First-principles data

compound, symmetry, system, method, remark, result
Nb4N3, "I4/mmm, #139", Ti diffusing interstitially, PBEsol on r2SCAN geometries, not checked against measurements, migration energy in the (001) plane 2.10 eV; E_m (3D) 3.38 eV; highest saddle-point energy along the Ti diffusion path relative to bulk Ti 7.53 eV
TaN, P-6m2, Pt migration by the interstitial mechanism, RPBE on r2SCAN geometries, not checked against measurements; a lower path may be missing, "migration energy in the (001) plane 2.66 eV; upper bound on the migration barrier for three-dimensional diffusion 4.19 eV; highest saddle-point energy along the Pt diffusion path relative to bulk Pt 13.93 eV; E_m for the direct interstitial mechanism, solute never residing on a host site 1.33 eV"